First-principles data

Q: What does DFT (r2SCAN) give for the (010) surface of MgRhSi2 (space group Cmcm) (13.4 Å film)?
A: The density of states within about 0.2 eV of the Fermi level is 0.258 states/eV per atom.

Q: What does r2SCAN+D3(BJ) give for the (110) surface of SrAgBi (space group F-43m) (5.0 Å film)?
A: The ionization potential is 3.39 eV.

Q: What does r2SCAN+rVV10 give for neutral antisite nitrogen on the sulfur sublattice (N_{S}) in PbC₂N₂S₂ (space group C2/c) (28-atom cell, from the pure elements)?
A: The defect formation energy is 2.08 eV.

Task: estimate the DFT (PBEsol) result for a neutral palladium vacancy (V_{Pd}) in a sheet of Pd₂Se₃ (20-atom cell, Pd-rich).
Answer: defect formation energy 1.89 eV

Task: estimate the hybrid DFT (HSE06) result for a neutral niobium vacancy (V_{Nb}) (site 4 of 5) in TaNb₁₄Mo (space group P4/mmm) (32-atom cell).
Answer: density of states within about 0.4 eV of the Fermi level 1.003 states/eV per atom

Q: What does DFT (PBEsol) give for ordered Hf₀.₅ZrTi₀.₅N (0 1 0) (space group Amm2) (15.2 Å film)?
A: The density of states within about 0.2 eV of the Fermi level is 0.752 states/eV per atom.

Q: What does DFT (PBEsol) give for tin substituting for arsenic (Sn_{As}) in Ti₂As (space group Pnma) (1 in 8)?
A: The density of states within about 0.4 eV of the Fermi level is 0.875 states/eV per atom.

Task: estimate the DFT (PBEsol) result for a neutral Sc vacancy (13-fold site) in Sc3Pd2Ge4 (space group C2/m) (27-atom cell, from the pure elements).
Answer: defect formation energy 3.30 eV

Task: estimate the hybrid DFT (HSE06) result for a neutral silicon vacancy (V_{Si}) in MoNi₂Si₂ (space group P4/mbm) (30-atom cell).
Answer: density of states within about 0.4 eV of the Fermi level 0.362 states/eV per atom

Task: estimate the hybrid DFT (HSE06) result for Pb₃Sn₂Se₂Te₃ (112̄0) (space group R3m) (8.8 Å film).
Answer: surface energy 0.21 J/m²

Q: What does DFT (r2SCAN) give for Hf₂GaC (112̄0) (space group P6₃/mmc) (8.1 Å film)?
A: The calculated band gap is 0.00 eV.

Task: estimate the DFT (PBEsol) result for CrNi₄ (1 0 0) (space group I4/m) (8.3 Å film) (remark: doubtful).
Answer: surface energy 3.28 J/m²